First-principles data

Formula  Symmetry  Functional  Formation energy from the elements [eV atom⁻¹]
Li2SrSbH  Cmcm  r2SCAN meta-GGA  -0.80
BaCo2P2  P3221  r2SCAN meta-GGA  -0.62
Zn17In2  R-3m  r2SCAN meta-GGA  0.07
Cu2Cr3SbS8  R-3m  r2SCAN meta-GGA  -0.77
ZrNbMn2  I4/mmm  r2SCAN meta-GGA  0.00
Pd9Pt2Zn  P4/mmm  r2SCAN meta-GGA  -0.13
BaRh2F12  P-1  r2SCAN+rVV10  -2.17
Sn2SbCl7  C2/c  r2SCAN+rVV10  -1.11
Ni12In3Sb  P4/mmm  r2SCAN meta-GGA  -0.06
RaIrF6  R-3  r2SCAN meta-GGA  -2.71
PuGeF7  P21  r2SCAN+U  -3.35
La3BiTe6  Cmc21  r2SCAN+rVV10  -1.40
AcNp2O8  Cm  r2SCAN+U  -2.90
BiSn3Se6  P21/m  r2SCAN+rVV10  -0.38
KAgHg2Cl6  C2/c  r2SCAN+rVV10  -1.10
CsMgSbTe3  Cmc21  r2SCAN+rVV10  -0.78
C19H12BrN  P-1  r2SCAN+rVV10  0.03
MnPd5Bi  P4/mmm  r2SCAN meta-GGA  -0.32
C2H8B2F6LiNO  Cmcm  r2SCAN+rVV10  -1.60
Ti3MnCo2  P4/mmm  r2SCAN meta-GGA  -0.33
FeCo3B4  Pm  r2SCAN meta-GGA  -0.26
Li2SrSnBr6  C2/c  r2SCAN+rVV10  -1.62
Hf3Pt4Bi4  I-42m  r2SCAN meta-GGA  -0.71
Na2MgZrSe4  P2/m  r2SCAN meta-GGA  -1.52
K3TlTh2S6  C2/m  r2SCAN+rVV10  -1.79
Ra(BF4)Cl  Pmn21  r2SCAN meta-GGA  -3.37
La2Sc2Sb2P  I4/mmm  r2SCAN+rVV10  -1.28
Y6PS5  C2/m  r2SCAN meta-GGA  -2.23
C8H4Br6  P21/c  r2SCAN+rVV10  0.10
CeHg2In3Cl6  C2/m  r2SCAN+U  -1.32
Rb2NpSi3O9  P63/m  r2SCAN meta-GGA  -3.03
La5Ge2Sb  I4/mcm  r2SCAN meta-GGA  -0.95